Simulation summary

HSE06 hybrid DFT run on SnGe₂S₃(112̄0) (P3m1, #156), 5.8 Å thick film finished: ionisation energy = 4.62 eV
rVV10 run on SnBiSbTe₄ (R3̄m, #166), isolated sheet, 1-layer finished: energy of cleavage = 0.42 J/m2
r2SCAN+rVV10 run on HfZrTiN₃(0 1 0) (Imm2, #44), 9.0 Å thick film finished: specific surface energy = 1.86 J/m2
DFT (PBE) run on alpha-Sr2VO4 (I4/mmm) finished: net magnetic moment μ = 0.12 μB/atom
rev-vdW-DF2 run on Ge₄Se₃S (R3m, #160) finished: E_f = -0.35 eV per atom
PET-OMAD-S (machine-learned potential) run on WGeSi (C2/m, #12) (remark: without LO-TO splitting) finished: highest phonon wavenumber at q = 0 (without LO–TO splitting) = 392 cm⁻¹
PET-OMAD-S (machine-learned potential) run on MgHfB₄ (Pmmm, #47), neutral Hᵢ, 24-atom supercell, elemental reference states finished: ΔE_f = 0.81 eV
PBE+D3(BJ) run on Rb₄HCl₃(1 1 0) (P4/mmm, #123), 9.7 Å thick film finished: ionisation energy = 3.88 eV
r2SCAN0 run on SnSi4C5 (R3m), neutral C vacancy (site 4 of 5), 40-atom cell finished: computed largest E_g near the Fermi energy = 1.163 eV, computed occupied-unoccupied gap = 0.000 eV
DFT (PBE) run on Au(1 0 0) (I4/mmm, #139), 8.5 Å thick film (remark: doubtful: it includes the strain energy of another functional's geometry) finished: specific surface energy = 0.92 J/m2 [lab value: Au (fcc, Fm-3m): mean surface energy = 1.4 J/m² (solid surface tension)]
DFT (PBEsol) run on CuAu-type NiPt(1 1 0), 9.5 Å thick film finished: work function = 5.44 eV
rVV10 run on CdI2-type MgI₂, isolated sheet, 2L finished: computed E_g (direct) = 3.628 eV
DFT (PBEsol) run on PbSiC₂ (P4̄m2, #115), Al_Pb, sublattice concentration 1/8 finished: lattice parameter along the a axis = 3.324 Å, cell parameter along the c axis = 4.847 Å, mean dopant-site bond length (CN = 4) = 2.041 Å, change in average atomic volume = -2.401 %
DFT (PBEsol) run on BaSrCa₂Sn₂ (Pmn2₁, #31), Y_Ca (site 2 of 2), sublattice concentration 1/8 (remark: doubtful) finished: M_tot per cell = 0.195 μB, maximum local spin moment = 0.013 μB
DFT (PBEsol) run on Al4SnO8 (C2/m), neutral O vacancy (next to 3 Al), 26-atom cell finished: average outward breathing displacement of the defect's nearest neighbours = -0.071 Å, greatest distance moved by any host atom = 0.148 Å
DFT-LDA run on Zr₃Ga₂(1 0 0) (P4/mbm, #127), 3.6 Å thick film finished: near-Fermi-level density of states (DOS, window half-width ≈ 0.2 eV) = 1.586 states/eV per atom
DFT (PBE) run on Ba₂HfO₄(0 0 1) (I4/mmm, #139), 13.6 Å thick film finished: conduction band minimum below the vacuum level = 0.94 eV
DFT (PBE) run on 2H-CuAlO₂(112̄0) (P6₃/mmc, #194), 4.3 Å thick film finished: mean NN distance = 1.823 Å, film thickness measured between the outermost atomic centers = 2.973 Å, shortest interatomic contact = 1.771 Å
PW91 run on Fe₂Co₃(0 0 1) (I4/mmm, #139), 14.2 Å thick film finished: net magnetic moment μ = 2.14 μB/atom
DFT (PBEsol) run on LiAgSe(1 0 0) (P2₁, #4), 4.1 Å thick film finished: conduction band minimum below the vacuum level = 2.69 eV
r2SCAN meta-GGA run on CdHg₂Te₃(112̄0) (P3m1, #156), 6.9 Å thick film finished: conduction band minimum below the vacuum level = 3.99 eV
PET-OMat-S (machine-learned potential) run on GaB2N3 (Imm2) finished: V/N = 7.6 Å^3/atom
PET-OMat-S (machine-learned potential) run on Hg2PBr (R3m) finished: E_f = -0.14 eV per atom
DFT (PBEsol) run on HfTiSi₂(0 1 0) (Pmc2₁, #26), 15.4 Å thick film (remark: doubtful: it includes the strain energy of another functional's geometry) finished: specific surface energy = 2.63 J/m2